Calculated properties

1. Ba3Ti4O9 (R-3m): HSE06 theoretical band-gap energy 1.61 eV
2. Cu$_{2}$GaAlS$_{4}$ (I-4): r²SCAN atomic volume 18.5 Å^3/atom
3. La$_{12}$Co$_{6}$Te (Im-3): r²SCAN net spin moment 0.03 μ_B/atom
4. SrCa(O$_{2}$)$_{2}$ (C2): r²SCAN theoretical band-gap energy 3.54 eV
5. Fe$_{2}$Al$_{9}$ (P2$_{1}$/c): r²SCAN ΔH$_{f}$ -0.14 eV atom⁻¹
6. YCo$_{2}$In (Pmma): r²SCAN calculated density 7.35 g cm⁻³, energy relative to the most stable decomposition products 23 meV per atom, atomization energy per atom 4.29 eV atom⁻¹, Fermi-level density of states 0.56 per eV per atom
7. YAgO$_{2}$ (R-3m): r²SCAN bulk modulus B$_{0}$ 116 GPa
8. Al4SiC4 (P63mc), (10-10) surface: r²SCAN+rVV10 specific surface energy 2.02 J m⁻²